Calculated properties

compound  symmetry  case  functional  result
CdZnCa$_2$P$_2$  Cm  (1,1) superlattice  SCAN  atomic volume 22.4 Å3/atom
Cu$_2$RhCoTi$_2$  Amm2  (1,1) superlattice  optB88-vdW  electronic density of states near the Fermi level (within about 0.4 eV) 0.526 states/eV per atom
Ru$_2$SiGe  Fm-3m  (1,1) superlattice  r²SCAN  crystallographic density D$_x$ 9.659 g cm⁻³; average distance from each atom to its closest neighbor 2.567 Å; a 5.927 Å; Si–neighbour distance averaged over the 8 closest atoms 2.567 Å; Ge–neighbour distance averaged over the 8 closest atoms 2.567 Å
Al$_2$NbTi  P4/mmm  (1,1) superlattice  r2SCAN+SOC  theoretical band gap 0.00 eV